1. K6BiSbS8 in Cm, K-site Sr (site 1 of 4), 16.7% Sr doping: PBE total spin magnetic moment of the cell 1 Bohr magnetons, largest on-site spin moment 0.149 Bohr magnetons
2. CoCuAl3 in P3m1: LDA V/N 13.4 A^3/atom
3. W2MoCrN4 in Cm: PBEsol lattice parameter along the a axis 7.399 Å, lattice parameter b 2.828 Å, c-axis length 7.388 Å, D_calc 12.40 g/cc, mean nearest-neighbour distance 2.087 Å, lattice angle β of the conventional cell 97.77 °
4. hexagonal close-packed zinc, (10-10) face, film thickness 13.6 Å: LDA work function 4.35 eV; vs experiment: Zn (P63/mmc): work function 4.33 eV (relatively uncertain value, photoemission)
5. LiTaO3 in Cmcm, (010) surface, 7.5 Å film: PBE (remark: doubtful: it includes the strain energy of another functional's geometry) surface energy σ 3.14 J/m2
6. hexagonal tungsten mononitride in P-6m2, (11-20) face, film thickness 7.1 Å: r2SCAN near-Fermi-level density of states (DOS, window half-width ≈ 0.2 eV) 0.494 states/eV per atom
7. A15 Mo3Os in Pm-3n, Os-site Au, 1-in-8 replacement: LDA (remark: doubtful: it includes the strain energy of another functional's geometry) substitution energy E_sub 0.60 eV
8. RuNi in P4/mmm: PBE V/N 12.4 A^3/atom
9. Pt2Si3 in P63/mmc, (0001) surface, 12.1 Å film: MACE-MPA-0 (machine-learned potential) surface energy σ 1.31 J/m2
10. Cd2ZnS2Se in I-4m2, (100) face, film thickness 4.1 Å: PBE+D3 EA 3.62 eV
11. zirconium digermanide in Cmcm, (010) face, film thickness 7.4 Å: PBE near-Fermi-level density of states (DOS, window half-width ≈ 0.2 eV) 0.468 states/eV per atom
12. HZO in P-4m2, neutral Zr-site vacancy, 48-atom supercell: mBJ total spin magnetic moment of the cell 4 Bohr magnetons, largest on-site spin moment 0.771 Bohr magnetons
13. Ni2AsSb in P-6m2, neutral Ni-site vacancy, 32-atom supercell: PBE near-Fermi-level density of states (DOS, window half-width ≈ 0.4 eV) 0.576 states/eV per atom
14. Al8As3PSb4 in R3m: MACE-MPA-0 (machine-learned potential) V/N 25.9 A^3/atom
15. HfTiGe2 in Amm2: PBEsol near-Fermi-level density of states (DOS, window half-width ≈ 0.2 eV) 0.472 states/eV per atom, mean Fermi velocity ⟨v_F⟩ 4.124 10⁵ m/s
16. Ba2TiSnO6 in Amm2, neutral Sn-site vacancy, relative to the pure elements, supercell of 40 atoms: WC (remark: doubtful: it includes the strain energy of another functional's geometry) defect formation energy 9.97 eV
17. In2GaAl2Sb5 in R3m, (11-20) face, film thickness 4.5 Å: PBE ionisation energy 4.95 eV
18. InScO3 in P63/mmc, neutral interstitial Sc, relative to the pure elements, supercell of 30 atoms: PBE defect formation energy 1.04 eV
19. zinc-blende indium bismuthide, (110) face, film thickness 14.2 Å: PBEsol mean nearest-neighbour distance 2.893 Å, slab thickness between the outermost nuclei 12.52 Å, separation of the closest pair of atoms 2.882 Å
20. CsBrF6 in R-3, (11-20) surface, 11.9 Å film: PET-MAD-S 1.6 (machine-learned potential) surface energy σ 0.11 J/m2
21. AuCdSn2, (10-10) slab, ~12 Å thick, indexed on the ordered crystal's axes: PBEsol work function 4.15 eV
22. wurtzite AlN in P63mc, neutral N interstitial, 48-atom cell, Al-rich: PBEsol defect formation energy 7.55 eV
23. ZnHgSTe in Pmm2, Te-site As, 1-in-8 replacement: PBEsol substitution energy E_sub 0.79 eV
24. Rb2PdC2 in P-3m1, (11-20) face, film thickness 8.0 Å: PBEsol EA 1.83 eV
25. matlockite PbFCl, (100) face, film thickness 8.0 Å: PBE EA 3.08 eV
26. Cs2Ga2Br3Cl3 in Fmm2: HSE06 computed energy band gap 1.47 eV
27. GaAl2PAs2 in P3m1, (11-20) face, film thickness 4.0 Å: PBE+D3(BJ) ionisation energy 5.59 eV
28. W2S3Se in P2/m, atomically thin sheet, thickness 1 layer: HSE06 (remark: doubtful) ionisation energy 5.71 eV
29. Cd4SSe3 in R3m, Bi substituting for Cd (site 2 of 4), 1 in 16: PBEsol lattice parameter along the a axis 4.300 Å, c-axis length 41.69 Å, ⟨d_NN⟩ (dopant site, 4-fold coordination) 2.801 Å, ΔV_atom/V_atom 1.737 %
30. MgZnSSe in Pmm2, Se-site Br, 1-in-8 replacement: PBE lattice parameter along the a axis 4.063 Å, lattice parameter b 4.081 Å, c-axis length 5.758 Å, ⟨d_NN⟩ (dopant site, 4-fold coordination) 2.786 Å, ΔV_atom/V_atom 2.207 %
31. Mg4SiGe in P4/mmm, Li substituting for Mg, 1 in 16: PBEsol (remark: doubtful: the moment doesn't fit the electron count, so bands are partly filled on this k-mesh) total spin magnetic moment of the cell 0.729 Bohr magnetons, largest on-site spin moment 0.078 Bohr magnetons
32. WMoGe2, (10-10) slab, film thickness ~8 Å: LDA near-Fermi-level density of states (DOS, window half-width ≈ 0.2 eV) 0.717 states/eV per atom